Calculated properties

Q: What does a mean-field microkinetic model on rev-vdW-DF2 (worse than guessing on published processes) give for thermal ALD of Cu on Cu(111) from [Cu(Me-amd)]2, then chd (doses: 10 Pa for 2 s then 100 Pa for 10 s, with 5 s purges, Me-amd: N,N'-dimethylacetamidinate, chd: 1,3-cyclohexadiene) (remark: this model missed its lab check; the precursor already loosens a ligand as it lands; the model has no sink for the precursor's carbon, so any that stays limits growth; self-limited growth)?
A: The net Cu gain per ALD cycle at a substrate temperature of 100 °C is 3.2 atoms/nm².